Simulation summary

Cadmium-site gallium in CdInAlO4 [No. 74] (1 in 4) was studied in DFT (PBEsol), where its lattice constant a equals 5.992 Å, its lattice constant b equals 6.333 Å, its lattice constant c equals 8.840 Å, its mean distance from the doped site to its 4 nearest neighbours equals 1.957 Å and its change in volume per atom equals -1.267 %.
Within DFT-LDA, a magnesium germanium nitride(11-20) slab [No. 156] (9.6 Å film) is found to have an electron affinity of 4.28 eV.
TiPtSi2 [Pmn21] was studied in RPBE+SOC, where its density of states within about 0.2 eV of the Fermi level equals 0.429 states/eV per atom.
β-Ge3N4 [P63/m] was studied in SevenNet-l3i5 (machine-learned potential), where its elastic constant C44 equals 62.02 GPa.
a NdMn2Si2(100) slab [No. 139] (3.9 Å film) was studied in DFT (PBEsol), where its mean distance to the nearest neighbour equals 2.468 Å, its distance between the film's outermost nuclei equals 2.211 Å and its shortest distance between two atoms equals 2.344 Å.
Ag3Cr3Se2STe3 [No. 8] was studied in PET-OMat-S (machine-learned potential), where its volume equals 23.1 Å³ per atom.
CdHgZn2S4 [No. 156] was studied in PET-OMat-S (machine-learned potential), where its lowest optical phonon at the zone centre (negative if imaginary) equals 28.08 cm⁻¹.
A (110) film of NiAl (about 12 Å thick) was studied in AM05, where its density of states within about 0.2 eV of the Fermi level equals 0.495 states/eV per atom.
Silicon-site antimony in low cristobalite (silica) (1 in 8) was studied in DFT (PBE), where its lattice constant a equals 5.120 Å, its lattice constant c equals 7.449 Å, its mean distance from the doped site to its 4 nearest neighbours equals 1.991 Å and its change in volume per atom equals 5.656 %.
Within DFT (PBE), a neutral carbon-on-silicon antisite in ZrSiC2 [No. 26] (32-atom cell) is found to have a mean outward shift of the defect site's first shell of neighbours of 0.247 Å and a largest shift of a host atom of 0.618 Å.
a RbInBr4(010) slab [No. 14] (10.8 Å film) was studied in DFT (r2SCAN) (remark: doubtful: it includes the strain energy of another functional's geometry), where its surface energy equals 0.03 J/m².
Within DFT (r2SCAN), CuAu-I-type Ga2SbAs is found to have a volume of 25.7 Å³ per atom.
chalcopyrite lithium gallium selenide was studied in MACE-MPA-0 (machine-learned potential), where its shear modulus (Hill average) equals 17.58 GPa, its Young's modulus (Hill average) equals 44.44 GPa, its elastic constant C11 equals 43.97 GPa, its elastic constant C12 equals 18.60 GPa, its elastic constant C13 equals 28.01 GPa and its elastic constant C33 equals 50.66 GPa.
Within DFT (r2SCAN), a CoNiGeSi(010) slab [No. 31] (5.3 Å film) is found to have a surface energy of 2.25 J/m².
A neutral arsenic vacancy defect (next to 4 Ga) in GaAlAs2 [No. 160] (32-atom cell, from the pure elements) was studied in DFT-LDA (remark: doubtful: it includes the strain energy of another functional's geometry), where its formation energy equals 3.23 eV.
Within DFT (PBEsol), the (100) surface of Zn3S2Se [Imm2] (3.8 Å film) is found to have an ionization energy of 6.05 eV.
a W2CO(11-20) slab [No. 156] (7.3 Å film) was studied in DFT (r2SCAN) (remark: doubtful: the gap is so narrow that the bands may be crossed or inverted), where its theoretical smallest direct gap equals 0.262 eV.
A neutral carbon vacancy defect (next to 1 Si) in SnSiC2 [No. 156] (32-atom cell) was studied in DFT (PBEsol) (remark: doubtful), where its net spin moment of the cell equals 0.436 μB and its largest spin moment on one atom equals 0.083 μB.
Within DFT-LDA, the (010) surface of Li2ScBiS4 [C2/m] (7.6 Å film) is found to have an ionization energy of 5.58 eV.
a Si3Ge2Sn(100) slab [No. 44] (6.1 Å film, hydrogen-capped) was studied in PET-OMAD-S (machine-learned potential), where its surface energy relative to the bulk and H2 molecules equals 0.228 J/m².
Within PET-MAD-S 1.6 (machine-learned potential), a silver indium telluride(110) slab [No. 122] (9.3 Å film) is found to have a surface energy of 0.29 J/m².
Arsenic-site phosphorus in Ga4As3N [No. 215] (1 in 12) was studied in DFT (PBEsol), where its lattice constant a equals 5.358 Å, its mean distance from the doped site to its 4 nearest neighbours equals 2.354 Å and its change in volume per atom equals -0.754 %.
MnFeAl2F10 [C2/m] was studied in DFT (PBEsol), where its theoretical band gap equals 0.30 eV.
Arsenic-site sulfur (site 1 of 2) in Al5PAs2Sb2 [No. 1] (1 in 6) was studied in hybrid DFT (HSE06), where its theoretical widest gap near the Fermi level equals 1.259 eV, its theoretical gap between filled and empty levels equals 0.000 eV, its net spin moment of the cell equals 1 μB and its largest spin moment on one atom equals 0.039 μB.
Within DFT (PBEsol), Sc2AlGaO6 [No. 8] is found to have a formation energy of -3.08 eV per atom.
a WCoAl(0001) slab [No. 151] (4.3 Å film) was studied in DFT (r2SCAN), where its density of states within about 0.2 eV of the Fermi level equals 0.604 states/eV per atom.
Within DFT (PBEsol), platinum-site zinc in PtPdSi2 [No. 31] (25% Zn) is found to have a density of states within about 0.4 eV of the Fermi level of 0.291 states/eV per atom.
Within DFT (r2SCAN), a neutral tungsten vacancy defect (site 1 of 7) in TaW7N8 [No. 6] (32-atom cell) is found to have a density of states within about 0.4 eV of the Fermi level of 0.361 states/eV per atom.
The (110) face of beta-brass (CuZn) [No. 221] (8.4 Å film) was studied in DFT-LDA (remark: doubtful: it includes the strain energy of another functional's geometry), where its surface energy equals 1.57 J/m².
In the lab, bulk Al2O3 (α (sapphire), R-3c) shows a band gap of 8.8 eV. Within HSE06@PBE, an alumina(11-20) slab [No. 160] (7.6 Å film) is found to have a theoretical smallest direct gap of 5.095 eV.
B substituting for Zn in ScZnInO4 [R3m] (1 in 4) was studied in SevenNet-l3i5 (machine-learned potential), where its substitution energy equals -0.57 eV.
Within PET-OMat-S (machine-learned potential), a ZrTiSiGe(100) slab [No. 11] (9.7 Å film) is found to have a surface energy of 1.79 J/m².